Compound; Space group; Case; Theory; Result
CsI2Cl; P6_3/mmc; -; HSE06+D3; computed band gap 2.07 eV
L21 Ru2TiSi; -; -; r2SCAN; net magnetic moment 0.00 μB/atom
NaBiTeSe; R-3m; -; HSE06; computed band gap 1.74 eV
TlBaSn2O6; Fm-3m; -; r2SCAN+rVV10; computed band gap 0.00 eV
CdZnInSbTe2; Cc; -; HSE06; computed least direct gap 1.29 eV
TlSn2Br5; I4/mcm; (211) facet; r2SCAN+rVV10; surface energy 0.26 J/m2
ScC; Pmmn; -; r2SCAN, harmonic; "lowest optical phonon at Γ (negative if imaginary) by r2SCAN 180 cm⁻¹; highest phonon at Γ without the LO shift by r2SCAN 795 cm⁻¹; lowest phonon among the waves that double the cell (negative if imaginary) by r2SCAN 119 cm⁻¹; most imaginary phonon (negative, or 0 if there is none) by r2SCAN 0 cm⁻¹; top of the phonon spectrum by r2SCAN 802 cm⁻¹; mean phonon frequency by r2SCAN 377 cm⁻¹"
CoAlO3; R3c; temperature: 300, mass of: Co, mass: 27.0; Boltzmann equation in r2SCAN, with Co's mass set to 27; "share of the lattice thermal conductivity that is tunnelling between modes at 300 K by the Boltzmann equation in r2SCAN, with one element's mass changed 0.39 %; share of the heat-carrying phonons' scattering that is by four-phonon collisions at 300 K by the Boltzmann equation in r2SCAN, with one element's mass changed 2.2 %; free path beyond which half of the heat is carried at 300 K by the Boltzmann equation in r2SCAN, with one element's mass changed 89.7 nm; lattice thermal conductivity along a at 300 K by the Boltzmann equation in r2SCAN, with one element's mass changed 59.27 W/(m K); lattice thermal conductivity along b at 300 K by the Boltzmann equation in r2SCAN, with one element's mass changed 59.27 W/(m K); lattice thermal conductivity along c at 300 K by the Boltzmann equation in r2SCAN, with one element's mass changed 72.06 W/(m K)"